First-principles data

When C_N-C_N in BN in F-43m (lowest-energy configuration for each charge state) is calculated with DFT-HSE06 (remark: not checked against measurements), the E(0/1−) - E_VBM is 1.69 eV, the pressure coefficient of ε(0/-1) − EV is 3 meV/GPa and the shift per unit pressure of the (0/-1) trap depth measured from the conduction band edge, EC − ET is 1 meV/GPa. When an intermediate in the gas-phase exchange of ligands between AlF3 and BBr3 to give AlBrF2 and BBr2F (in the singlet state, with the new bonds and those yet to be cleaved) is calculated with r²SCAN-D4//ωB97X-D3(BJ) (remark: not checked against measurements), the relative enthalpy ΔH at 298 K (isolated reactants taken as zero) is -73.1 kJ/mol. We ran r²SCAN+rVV10 on the reaction Zn(C2H5)2(g) → ZnC2H5* + C2H5* (dissociative adsorption; ZnC2H5 goes to the Sb atom and C2H5 to the Ga atom) at two bonded surface atoms (bare Ga and bare Sb) on clean GaSb(110) (1.58 nm² cell) (remark: not checked against measurements) and found that its pre-reaction adsorption energy, negative when bound is -0.88 eV and its energy of the product relative to the separated reactants is -1.35 eV. When Nb migration by the interstitial mechanism in TiSi2 in Fddd (axes a < b < c) is calculated with PBEsol on r²SCAN geometries (remark: not checked against measurements), the relative energy of the true interstitial configuration, referenced to the most stable configuration with the atom on a host site is 0.47 eV.